Formula & Symmetry & System & Theory & Result \\
\hline
LaCN2F & Cmcm & (100) surface, 3.8 Å film & optPBE-vdW & ionization energy 6.47 eV \\
Rh$_5$W(10$\bar{1}$0) slab & P$\bar{6}$2m & film thickness 4.1 Å & r2SCAN & work function 4.28 eV \\
Ba$_3$N$_3$Ru(0001) slab & P6$_3$/m & film thickness 10.9 Å & PBEsol & ionization energy 2.37 eV \\
Hf$_2$NTi & Immm & - & r2SCAN+SOC & formation energy -1.03 eV per atom \\